DFT results

the reaction Ti(N(CH3)2)2Cl2* → Ti(N(CH3)2)2Cl* + Cl* on Al-terminated γ-TiAl(110) precovered with 19.0 Ti per nm², 1.37 nm² cell | rev-vdW-DF2 (remark: the surface itself rearranges; the layer rearranges into a lower form than its reference; further bonds break past the saddle) | Ti-Cl bond length in the transition state (breaking bond) 2.98 Å | imaginary frequency of the transition state (magnitude, rigid slab) 79 cm-1 | ZPE correction to the forward barrier -0.01 eV